First-principles data

formula  system  functional  remark  result
the reaction C2* → 2 C* on Ru(10-15)  -  harmonic transition-state theory on RPBE//rev-vdW-DF2  -  log10 k_fwd (s⁻¹) at 200 °C -5.3; log10 k_fwd (s⁻¹) at 300 °C -2.1; log10 k_fwd (s⁻¹) at 400 °C 0.1; common logarithm of the rate constant of the back reaction in s⁻¹ per site, at 300 °C and unit coverages -0.8
elementary step CH3N(CH3)CHC(CH2)O* + O* → CH3N(CH2)CHC(CH2)O* + OH* on Cu(111)  -  harmonic transition-state theory on optB88-vdW//rev-vdW-DF2  the same calculation in rev-vdW-DF2 missed its lab check on barriers  common logarithm of the rate constant of the forward reaction in s⁻¹ per site, at 200 °C and unit coverages 8.7; common logarithm of the rate constant of the forward reaction in s⁻¹ per site, at 300 °C and unit coverages 9.5; common logarithm of the rate constant of the forward reaction in s⁻¹ per site, at 400 °C and unit coverages 10.1; common logarithm of the rate constant of the back reaction in s⁻¹ per site, at 300 °C and unit coverages 8.8
dissociation of adsorbed BHOC(CH3)(CHC(CH3)(O)) into acac* and BH* on Ir(111)  acac: acetylacetonate  harmonic transition-state theory on r²SCAN+rVV10//rev-vdW-DF2  the same calculation in rev-vdW-DF2 missed its lab check on barriers  log10 k_fwd (s⁻¹) at 200 °C 6.1; log10 k_fwd (s⁻¹) at 300 °C 7.3; log10 k_fwd (s⁻¹) at 400 °C 8.1; common logarithm of the rate constant of the back reaction in s⁻¹ per site, at 300 °C and unit coverages 6.7
SiF2I2(ads) → SiF2I(ads) + I(ads) on Si-terminated IrSi(011) (axes b < a < c)  -  harmonic transition-state theory on rev-vdW-DF2  this method missed its lab check on barriers  log10 k_fwd (s⁻¹) at 200 °C 11.9; log10 k_fwd (s⁻¹) at 300 °C 12.1; log10 k_fwd (s⁻¹) at 400 °C 12.3; common logarithm of the rate constant of the back reaction in s⁻¹ per site, at 300 °C and unit coverages -4.0; log10 of the reactive sticking coefficient at 300 °C -0.2
reaction Pt(CH3)(cod)* → Pt(CH3)* + cod* on Si-terminated PtSi(011) (axes b < a < c)  cod: 1,5-cyclooctadiene  harmonic transition-state theory on optB88-vdW//rev-vdW-DF2  the same calculation in rev-vdW-DF2 missed its lab check on barriers; a much lower path may exist; DFT didn't follow the whole path  log10 k_fwd (s⁻¹) at 200 °C 1.2; log10 k_fwd (s⁻¹) at 300 °C 3.6; log10 k_fwd (s⁻¹) at 400 °C 5.2; common logarithm of the rate constant of the back reaction in s⁻¹ per site, at 300 °C and unit coverages -1.6
surface reaction Ti(NH3)Br2_ads → Ti(NH2)Br2_ads + H_ads on TiN(100), N/Ti termination  -  harmonic transition-state theory on rev-vdW-DF2  this method missed its lab check on barriers  log10 k_fwd (s⁻¹) at 200 °C 7.3; log10 k_fwd (s⁻¹) at 300 °C 8.1; log10 k_fwd (s⁻¹) at 400 °C 8.7; common logarithm of the rate constant of the back reaction in s⁻¹ per site, at 300 °C and unit coverages 3.7
splitting of cyclo[CH(SiI3)CHCHCHCH]* into cyclopentadienyl* and SiI3* on CsCl-type RuSi(110) with mixed Ru/Si termination  -  harmonic transition-state theory on r²SCAN+rVV10//rev-vdW-DF2  the same calculation in rev-vdW-DF2 missed its lab check on barriers  log10 k_fwd (s⁻¹) at 200 °C 4.5; log10 k_fwd (s⁻¹) at 300 °C 6.1; log10 k_fwd (s⁻¹) at 400 °C 7.3; common logarithm of the rate constant of the back reaction in s⁻¹ per site, at 300 °C and unit coverages -8.0; log10 of the reactive sticking coefficient at 300 °C -0.1
surface reaction CH3O_ads → CH3_ads + O_ads on IrAl(110), Al/Ir termination  -  harmonic transition-state theory on optB88-vdW//rev-vdW-DF2  the same calculation in rev-vdW-DF2 missed its lab check on barriers  log10 k_fwd (s⁻¹) at 200 °C -1.8; log10 k_fwd (s⁻¹) at 300 °C 0.9; log10 k_fwd (s⁻¹) at 400 °C 2.8; common logarithm of the rate constant of the back reaction in s⁻¹ per site, at 300 °C and unit coverages -3.1
the reaction CH3NCH2* + O* → CH3NCH* + OH* on Mo(321)  -  harmonic transition-state theory on optB88-vdW//rev-vdW-DF2  the same calculation in rev-vdW-DF2 missed its lab check on barriers  common logarithm of the rate constant of the forward reaction in s⁻¹ per site, at 200 °C and unit coverages -1.0; common logarithm of the rate constant of the forward reaction in s⁻¹ per site, at 300 °C and unit coverages 1.4; common logarithm of the rate constant of the forward reaction in s⁻¹ per site, at 400 °C and unit coverages 3.1; common logarithm of the rate constant of the back reaction in s⁻¹ per site, at 300 °C and unit coverages 3.7
loss of one N atom from adsorbed NHN to the Ni(111) surface, leaving NH* and N*  -  harmonic transition-state theory on RPBE//rev-vdW-DF2  -  log10 k_fwd (s⁻¹) at 200 °C 2.7; log10 k_fwd (s⁻¹) at 300 °C 4.3; log10 k_fwd (s⁻¹) at 400 °C 5.4; common logarithm of the rate constant of the back reaction in s⁻¹ per site, at 300 °C and unit coverages -4.2
Ti(C2H5)Br3* + H* → TiBr3* + C2H6* on Al-terminated Al3Ti(110)  -  harmonic transition-state theory on rev-vdW-DF2  this method missed its lab check on barriers  common logarithm of the rate constant of the forward reaction in s⁻¹ per site, at 200 °C and unit coverages 4.7; common logarithm of the rate constant of the forward reaction in s⁻¹ per site, at 300 °C and unit coverages 6.2; common logarithm of the rate constant of the forward reaction in s⁻¹ per site, at 400 °C and unit coverages 7.4
the reaction MoF5* + Si* → MoF4* + SiF* on Si-terminated tetragonal MoSi2(112)  -  harmonic transition-state theory on rev-vdW-DF2  this method missed its lab check on barriers; further bonds break past the saddle  common logarithm of the rate constant of the forward reaction in s⁻¹ per site, at 200 °C and unit coverages 7.4; common logarithm of the rate constant of the forward reaction in s⁻¹ per site, at 300 °C and unit coverages 8.5; common logarithm of the rate constant of the forward reaction in s⁻¹ per site, at 400 °C and unit coverages 9.2
surface reaction AlH2I_ads → AlHI_ads + H_ads on Al3Sc(111), Al/Sc termination  -  harmonic transition-state theory on r²SCAN+rVV10//rev-vdW-DF2  the same calculation in rev-vdW-DF2 missed its lab check on barriers  log10 k_fwd (s⁻¹) at 200 °C 11.9; log10 k_fwd (s⁻¹) at 300 °C 12.0; log10 k_fwd (s⁻¹) at 400 °C 12.0; common logarithm of the rate constant of the back reaction in s⁻¹ per site, at 300 °C and unit coverages 8.4; log10 of the reactive sticking coefficient at 300 °C 0.0
HI* + O* → OH* + I* on the silicon-terminated (112) surface of tetragonal WSi2  -  harmonic transition-state theory on optB88-vdW//rev-vdW-DF2  the same calculation in rev-vdW-DF2 missed its lab check on barriers; the surface itself rearranges  common logarithm of the rate constant of the forward reaction in s⁻¹ per site, at 200 °C and unit coverages 12.2; common logarithm of the rate constant of the forward reaction in s⁻¹ per site, at 300 °C and unit coverages 12.1; common logarithm of the rate constant of the forward reaction in s⁻¹ per site, at 400 °C and unit coverages 12.1; common logarithm of the rate constant of the back reaction in s⁻¹ per site, at 300 °C and unit coverages -1.6
elementary step CH2CH* → CH2C* + H* on the Al-terminated (110) surface of γ-TiAl  -  harmonic transition-state theory on RPBE//rev-vdW-DF2  -  log10 k_fwd (s⁻¹) at 200 °C 10.6; log10 k_fwd (s⁻¹) at 300 °C 11.1; log10 k_fwd (s⁻¹) at 400 °C 11.4; common logarithm of the rate constant of the back reaction in s⁻¹ per site, at 300 °C and unit coverages 6.6
C2H4* dissociation to 2 CH2* on W(110)  -  harmonic transition-state theory on r²SCAN+rVV10//rev-vdW-DF2  the same calculation in rev-vdW-DF2 missed its lab check on barriers  log10 k_fwd (s⁻¹) at 200 °C 5.1; log10 k_fwd (s⁻¹) at 300 °C 6.6; log10 k_fwd (s⁻¹) at 400 °C 7.6; common logarithm of the rate constant of the back reaction in s⁻¹ per site, at 300 °C and unit coverages 1.0; log10 of the reactive sticking coefficient at 300 °C 0.0